Task: estimate the PBEsol result for the SrRh2P2(001) surface (space group I4/mmm).
Answer: work function φ 1.63 eV

Task: estimate the r2SCAN result for the LuPtSn(30-32) surface (space group P-62m).
Answer: work function φ 3.99 eV

Task: estimate the r2SCAN result for the (110) surface of LiAu3 (space group Pm-3m).
Answer: work function φ 4.24 eV

Q: What does PBEsol give for the Ba2Sr3Pd(021) surface (space group Cmcm)?
A: The work function φ is 2.58 eV.

Q: What does r2SCAN+rVV10 give for the SnSiTe3(0001) surface (space group P-31m)?
A: The work function φ is 4.91 eV.

Task: estimate the r2SCAN result for the SmScSi(001) surface (space group I4/mmm).
Answer: work function φ 2.49 eV

Task: estimate the r2SCAN result for the ZrFe3Ge2(101) surface (space group P2_1/m).
Answer: work function φ 4.14 eV

Q: What does r2SCAN give for the (103) surface of TaCo2B2 (space group I4/mmm) (no spin)?
A: The work function φ is 4.69 eV.

Task: estimate the r2SCAN result for the LiTi3O6(111) surface (space group C2/c).
Answer: work function φ 3.37 eV

Q: What does r2SCAN give for the BaAu3Cd2(011) surface (space group Pnma)?
A: The work function φ is 3.00 eV.

Task: estimate the r2SCAN result for the Hf3MoZn2(11-20) surface (space group P-3m1).
Answer: work function φ 4.31 eV

Task: estimate the r2SCAN result for the κ-Hf9Mo4Co(10-12) surface (non-spin-polarized).
Answer: work function φ 3.80 eV